Computed values

| Crystal | System | Functional | Remark | Result |
|---|---|---|---|---|
| an O vacancy near the interface of amorphous HfO2 on amorphous SiO2 | 1.2 Å into the amorphous HfO2 from interface 1 | TASK | one site in one model; a nearby site is lower; a lower state of another sort isn't counted; a lower structure may be missing; the same calculation in HSE06 missed its lab check | Fermi level above the amorphous HfO₂ VBM at which charge states +2 and 0 have equal formation energy 3.49 eV |
| oxygen vacancy (V_O) close to the interface between amorphous HfO₂ and amorphous Al₂O₃ | z = 1.0 Å into a-Al₂O₃ (z = 0 at interface 2), bonding neighbors: 2 Al, 1 Hf | DFT (r2SCAN) | one site in one model; a metastable level in HSE06; not converged with the cell's size; a lower structure may be missing; the same calculation in HSE06 missed its lab check | Fermi level above the amorphous HfO₂ VBM at which charge states +2 and +1 have equal formation energy 3.37 eV |